[rigid-ion Morse (force field)] GeO4Si (space group Cmmm, no. 65): incompressibility = 295 GPa